Within r²SCAN+rVV10, the band of the symmetric Si-C stretch of CH3 bonded to Si (mixed with the symmetric Si-O stretch of O bonded to two Si; one mode per cell) at the reacting site before the step O-SiMe3* + SiH2Cl2 → O-SiH2Cl* + SiMe3Cl (earlier: SiMe3(NMe2) binds at O-H and loses NMe2 as HNMe2) on α-cristobalite SiO2(101) surface with 4.9 single silanol groups per nm² (in-plane cell area of 1.6 nm²) (remark: such values missed their lab check in r2SCAN+rVV10; less sure, as it couples to atoms that were held) is found to have a harmonic wavenumber of 600 cm-1 and a harmonic wavenumber with D in place of H of 545 cm-1.